{"compound": "K2InGaS4", "space_group": "P1", "system": "2 + 2 superlattice", "method": "r²SCAN", "mean distance from Ga to its 4 nearest neighbours [Å]": 2.292}
{"compound": "Co2MnSn", "space_group": "P4/mmm, No. 123", "method": "vdW-DF2", "net moment [μB per atom]": 1.3, "measured": "Co2MnSn (Fm-3m): saturation moment per atom = 1.24 μB (low temperature compared to Tc, SQUID magnetometry)"}
{"compound": "TaW", "space_group": "Pm-3m, No. 221", "method": "r2SCAN+SOC", "energy of formation [eV per atom]": -0.1}
{"compound": "ordered Al0.5Ga0.5N", "space_group": "P3m1, No. 156", "system": "superlattice period 1 + 1", "method": "r²SCAN", "remark": "doubtful: two programs disagree under PBEsol", "hole mass (harmonic mean over directions) [m_e]": 0.695}
{"compound": "CMo2", "space_group": "P-3m1", "method": "HSE", "remark": "doubtful: it includes the strain energy of another functional's geometry", "energy of formation [eV per atom]": -0.1, "measured": "CMo2 (phase not stated): formation enthalpy = -11 kcal/mol, or -0.159 eV/atom (298 K, combustion calorimetry)"}
{"compound": "SrPbH2O2ClBr", "space_group": "P3m1", "system": "1 + 1 superlattice", "method": "LDA", "energy of formation [eV per atom]": -1.9}
{"compound": "RbSScSe", "space_group": "Pc, No. 7", "system": "superlattice period 2 + 2", "method": "HSE", "calculated band gap [eV]": 2.6}
{"compound": "Ni2Sn3", "space_group": "P-3m1, No. 164", "method": "GGA-PBEsol", "energy of formation [eV per atom]": -0.1}
{"compound": "HISeZr", "system": "two-dimensional (2D) nanosheet", "method": "HSE06+D3", "remark": "doubtful", "ionization potential [eV]": 4.9}
{"compound": "AlGa2Ir2La2", "space_group": "Cm, No. 8", "method": "HSE", "calculated band gap [eV]": 0.0}
{"compound": "ZnSnAsP", "space_group": "I212121", "system": "1 + 1 superlattice", "method": "MACE-MPA-0 (machine-learned potential)", "elastic Debye temperature [K]": 277.6}
{"compound": "PtSbYb", "space_group": "F-43m, No. 216", "method": "LAK", "volume [Å³ per atom]": 24}
{"compound": "As4CrMo", "space_group": "P-3m1, No. 164", "system": "superlattice period 2 + 2", "method": "r²SCAN", "energy of formation [eV per atom]": -0.1}
{"compound": "AgCo2Cu2Ni", "space_group": "Amm2, No. 38", "system": "superlattice period 1 + 1", "method": "EAM (force field)", "bulk modulus [GPa]": 127}
{"compound": "NbTe4V", "space_group": "P-3m1, No. 164", "system": "superlattice period 4 + 4", "method": "r2SCAN+D3(BJ)", "density of states within about 0.4 eV of the Fermi level [states/eV per atom]": 0.627, "spin polarisation near the Fermi level [%]": 39.45, "largest spin moment on one atom [μB]": 1.578}
{"compound": "PdPtScZn", "space_group": "I-4m2, No. 119", "method": "PBEsol+DMFT", "largest lasting moment of a d shell in the paramagnet [μB]": 0.018, "largest instantaneous moment of a d shell [μB]": 0.703, "mass enhancement of the quasiparticles": 1.005}
{"compound": "SnPtSSe3", "space_group": "Cm", "method": "optB88-vdW", "hole mass (harmonic mean over directions) [m_e]": 0.357}
{"compound": "SnTeSe", "space_group": "P-3m1", "system": "2 + 2 superlattice", "method": "LDA", "density of states within about 0.4 eV of the Fermi level [states/eV per atom]": 0.606}
{"compound": "Cs3Cu2I", "space_group": "P4/mmm", "method": "GGA-PBEsol", "volume [Å³ per atom]": 40}
{"compound": "Ta", "space_group": "Im-3m", "method": "MS-B86bl", "density of states within about 0.4 eV of the Fermi level [states/eV per atom]": 1.317}
{"compound": "AgCo2CuTi2W2", "space_group": "Pm, No. 6", "system": "superlattice period 2 + 2", "method": "GGA-PBEsol", "density [g/cm³]": 11.25, "mean distance to the nearest neighbour [Å]": 2.531, "lattice constant a [Å]": 5.934, "lattice constant b [Å]": 3.150, "lattice constant c [Å]": 11.88, "β of the conventional cell [°]": 90.31}
{"compound": "CoPtRuV", "space_group": "Pmmm, No. 47", "method": "TM", "density of states within about 0.4 eV of the Fermi level [states/eV per atom]": 0.790}
{"compound": "AlAsInN", "space_group": "P3m1, No. 156", "method": "GGA-PBEsol", "volume [Å³ per atom]": 19}
{"compound": "ordered Hf0.5Zr0.5SeTe", "space_group": "P3m1, No. 156", "system": "superlattice period 1 + 1", "method": "rev-vdW-DF2", "volume [Å³ per atom]": 28}
{"compound": "ordered ZnSn0.5Ge0.5As2", "space_group": "I-4, No. 82", "system": "superlattice period 1 + 1", "method": "SCAN+rVV10", "remark": "doubtful: it includes the strain energy of another functional's geometry", "energy of formation [eV per atom]": -0.2}
{"compound": "ordered Nb2Se1.5S1.5", "space_group": "Pm, No. 6", "system": "superlattice period 1 + 1", "method": "r²SCAN", "volume [Å³ per atom]": 19}
{"compound": "AsInK", "space_group": "C2/m, No. 12", "method": "HSE", "volume [Å³ per atom]": 31}
{"compound": "MnRh2V", "space_group": "P4/mmm, No. 123", "system": "superlattice period 1 + 1", "method": "PBEsol+SOC", "remark": "not the ground state", "net moment [μB per atom]": 0.8}
{"compound": "NiRhSb2Sr", "space_group": "P4/nmm, No. 129", "method": "TPSS", "density of states within about 0.4 eV of the Fermi level [states/eV per atom]": 0.615}
{"compound": "ordered Zr0.5Ti0.5Nb2Cd", "space_group": "Pmmm, No. 47", "system": "superlattice period 2 + 2", "method": "r²SCAN", "calculated band gap [eV]": 0.0}
{"compound": "Co3Ga2Mn", "space_group": "Cmmm, No. 65", "method": "GGA-PBEsol", "volume [Å³ per atom]": 11}
{"compound": "Ir2Pb3", "space_group": "P-3m1, No. 164", "method": "OFR2", "remark": "doubtful: it includes the strain energy of another functional's geometry", "energy of formation [eV per atom]": 0.3}